DFT results

According to r2SCAN+rVV10, Cs$_4$Mg$_7$Sb$_{14}$ (P23) has a computed energy band gap of 0.69 eV.